Computed values

crystal & space group & system & theory & result \\
\hline
Sc3Ag3InSe8 & R-3m & neutral Sc interstitial, 30-atom cell, from the pure elements & r2SCAN & energy of formation -4.60 eV \\
triclinic CaAu10Ag2 & P-1 & Li-for-Ag substitution, 1 in 4 & PBEsol & substitution energy -1.10 eV \\
Hg3STe2 & Cmc21 & (010) surface, 7.7 Å film & HSE06 & E_vac − E_VBM 5.57 eV \\
tetragonal Ba2NiO4 & I4/mmm & - & PBEsol & elastic constant C33 165.3 GPa; elastic constant C44 36.75 GPa; VRH Poisson's ratio 0.298 \\
cubic MgVRuCo & F-43m & neutral Ru on the Mg site, 32-atom cell & PBEsol & D(E) averaged from about 0.4 eV below to about 0.4 eV above EF 0.633 states/eV per atom; near-EF spin polarization 6.69 %; total spin magnetic moment of the cell 2.343 Bohr magnetons; largest local spin magnetic moment μ_spin 0.480 Bohr magnetons \\
tetragonal Ca2Pt7GaP3 & I-4m2 & - & r2SCAN+D3(BJ)-ATM+SOC & D(E) averaged from about 0.4 eV below to about 0.4 eV above EF 0.317 states/eV per atom \\
monoclinic Ag2Sn2SiGeSe8 & C2 & - & PBEsol & average distance from Si to its 4 nearest neighbors 2.286 Å; average distance from Ge to its 4 nearest neighbors 2.380 Å \\
tetragonal Cs4IrRhBr10 & I4/mmm & - & optB88-vdW & D(E) averaged from about 0.4 eV below to about 0.4 eV above EF 0.802 states/eV per atom; near-EF spin polarization -15.68 %; largest local spin magnetic moment μ_spin 0.371 Bohr magnetons \\
monoclinic Ge2Si(001) slab & C2 & 12.1 Å film, hydrogen-capped & SG4 & electron affinity χ 3.62 eV \\
RhPtNiGa & F-43m & - & r2SCAN & total magnetic moment per atom 0.28 Bohr magnetons per atom \\
tetragonal Ba2ZnGa4Si3 & P-4m2 & neutral Si-site vacancy (4-fold site), 30-atom cell & vdW-DF2 & D(E) averaged from about 0.4 eV below to about 0.4 eV above EF 0.297 states/eV per atom \\
monoclinic W2Mo3S10 & Cm & two-dimensional structure, 1 layer & rVV10 & energy of cleavage 0.46 J m-2 \\